Calculated properties

At the PBEsol level, cubic YAg₄Ga [#216] shows a longitudinal speed of sound in a polycrystal of 4.144 km/s, a transverse speed of sound in a polycrystal of 2.085 km/s and an elastic Debye temperature of 261.5 K. According to PET-OMAD-S (machine-learned potential), cubic SrCaAgSb [#216] has a longitudinal speed of sound in a polycrystal of 3.606 km/s, a transverse speed of sound in a polycrystal of 2.091 km/s and an elastic Debye temperature of 228.2 K. According to PET-MAD-S 1.6 (machine-learned potential), WRh7 [Fm-3m] has a longitudinal speed of sound in a polycrystal of 5.747 km/s, a transverse speed of sound in a polycrystal of 3.181 km/s and an elastic Debye temperature of 438.8 K. At the PET-OMAD-S (machine-learned potential) level, cubic LaScGa₂ [#225] shows a longitudinal speed of sound in a polycrystal of 4.056 km/s, a transverse speed of sound in a polycrystal of 2.013 km/s and an elastic Debye temperature of 240.3 K. According to PBEsol, Li2InGaS3Se [P1] has a longitudinal speed of sound in a polycrystal of 4.266 km/s, a transverse speed of sound in a polycrystal of 2.237 km/s and an elastic Debye temperature of 266.6 K. According to EAM (force field), cubic Zr₆PtAg [#200] has a longitudinal speed of sound in a polycrystal of 3.959 km/s, a transverse speed of sound in a polycrystal of 1.499 km/s and an elastic Debye temperature of 181.2 K. According to PET-OMat-S (machine-learned potential), Ba2FeSbO6 [Fm-3m] (remark: not the ground state) has a longitudinal speed of sound in a polycrystal of 5.990 km/s, a transverse speed of sound in a polycrystal of 3.392 km/s and an elastic Debye temperature of 468.0 K. At the PET-OMAD-S (machine-learned potential) level, Mo6PtCu [Pm-3] shows a longitudinal speed of sound in a polycrystal of 5.759 km/s, a transverse speed of sound in a polycrystal of 2.972 km/s and an elastic Debye temperature of 403.5 K. According to PET-OMAD-S (machine-learned potential), cubic SrHg [#221] has a longitudinal speed of sound in a polycrystal of 2.647 km/s, a transverse speed of sound in a polycrystal of 1.518 km/s and an elastic Debye temperature of 161.6 K. At the PET-OMAD-S (machine-learned potential) level, cubic PdAl₂ [#225] shows a longitudinal speed of sound in a polycrystal of 5.897 km/s, a transverse speed of sound in a polycrystal of 2.925 km/s and an elastic Debye temperature of 379.9 K. At the PBEsol level, monoclinic Zr₄Si₇Ge [#8] shows a longitudinal speed of sound in a polycrystal of 7.064 km/s, a transverse speed of sound in a polycrystal of 4.317 km/s and an elastic Debye temperature of 557.7 K. At the PBEsol level, triclinic Al₄Se₃S₃ [#1] shows a longitudinal speed of sound in a polycrystal of 4.315 km/s, a transverse speed of sound in a polycrystal of 2.562 km/s and an elastic Debye temperature of 297.1 K.